Simulation summary

compound	symmetry	system	functional	result
TiMgCu₂O₄	P2/m	-	r²SCAN+U	formation energy -2.2 eV per atom
grossular (Al₂Ca₃Si₃O₁₂)	-	-	HSE06	theoretical band gap 7.1 eV
Hf3ZrBe2Ge2Te2	P-6m2	-	r²SCAN+rVV10	volume 18 Å³ per atom
Bi₃Pb	Im-3m	-	r²SCAN+rVV10	plasma frequency along a 7.83 eV; plasma frequency along b 7.83 eV; plasma frequency along c 7.83 eV; highest plasma frequency of any direction 7.83 eV
Cu2Zn3O5	I-4m2	temperature: 300	HSE06	share of the heat-carrying phonons' scattering that is by four-phonon collisions in HSE06 at 300 K 8 %; free path beyond which half of the heat is carried at 300 K by the Boltzmann equation in HSE06 42.8 nm
PdFeO₂	R-3m	-	r²SCAN+U	density 6.87 g/cm³; energy above competing phases 63 meV/atom; states at Fermi level 0.13 per eV per atom
(011)-oriented Fe₂Se₃S surface	P2₁	nonmagnetic calculation	r²SCAN+rVV10	surface energy 1.4 J/m²
Bi₃In₅	I4/mcm	-	r²SCAN+rVV10	shear modulus 7 GPa; Young's modulus 20 GPa
Al₃GaZn₂	P6₃/mmc	-	optB86b-vdW	volume 16 Å³ per atom
ZnCd₂Br₆	P-31m	-	r2SCAN	bulk modulus 14 GPa
In₄Se₃	Pnnm	temperature: 600, bands: hse06, carriers: electrons, doping: 19	strained cells' levels (r²SCAN, without spin-orbit coupling)	electrons' deformation potential 2.5 eV
VHfN₃	C2/c	-	r2SCAN	theoretical least direct gap 1.91 eV